DFT results

Q: What does GGA-PBEsol give for rutile vanadium(IV) oxide (P42/mnm) (+1.6% biaxial strain in the (100) plane, other dimensions held)?
A: The density of states within about 0.2 eV of the Fermi level is 0.529 states/eV per atom, the spin polarisation near the Fermi level is 93.04 %, the largest spin moment on one atom is 1.039 μB, the energy relative to the unstrained cell is 7.766 meV/atom and the mean in-plane stress, positive in tension is 8.398 GPa.

Q: What does WC give for rhombohedral Ag (elemental silver) (R-3m) (at 2 GPa)?
A: The density of states within about 0.2 eV of the Fermi level is 0.281 states/eV per atom and the mean Fermi velocity is 12.93 10⁵ m/s.